Computed values

At the LAK on r2SCAN geometries level, an O atom (bonded to 2 In, 1 Ga and 1 Zn; 2.97 Å from the defect) at interstitial H (charge -1; as H on metal; nearest metals Zn at 1.7 Å, Zn at 1.8 Å, In at 3.1 Å, In at 3.4 Å and Zn at 3.7 Å) in low-density amorphous InGaZnO₄ (5.24 g/cm³) (remark: such values missed their lab check; a learned potential made the glass; the structure isn't a minimum in HSE06; usually not the lowest form at this charge; includes a lasting rearrangement of the glass) shows a nuclear quadrupole coupling constant C_Q of ¹⁷O of 2.63 MHz.